Simulation summary

INbS (space group F$\bar{4}$3m, no. 216) by r2SCAN+rVV10 → volume 25 Å³ per atom